| compound | symmetry | system | functional | remark | result |
|---|---|---|---|---|---|
| InRuLa3(10-10) surface | P63/mmc | d_slab = 19.5 Å | r2SCAN+rVV10 | - | E_vac − E_F 3.06 eV |
| ZrCaP | P4/nmm | - | PET-OMAD-S (machine-learned potential) | without LO-TO splitting | highest Γ-point phonon frequency 271 1/cm |
| HfRuGe | Cc | Bi substituting for Ge (next to 3 Hf and 6 Ru), 1 in 12 | GGA-PBEsol | - | electronic density of states near the Fermi level (within about 0.4 eV) 0.369 states/eV per atom |
| ZnAu2Mn(110) surface | Fm-3m | d_slab = 4.4 Å | r²SCAN | - | γ_surf 0.98 J/m² |
| CrNb(110) surface | Pm-3m | d_slab = 6.5 Å | DFT-LDA | - | E_vac − E_F 4.42 eV |
| CuY2Te | Cmcm | - | r²SCAN | - | formation energy -0.89 eV/atom |
| Cu5Au6Ni(001) surface | Immm | d_slab = 6.0 Å | HSE | doubtful: it includes the strain energy of another functional's geometry | γ_surf 1.17 J/m² |
| AlRh2Mg | P4/mmm | - | DFT-LDA | - | electronic density of states near the Fermi level (within about 0.4 eV) 0.325 states/eV per atom |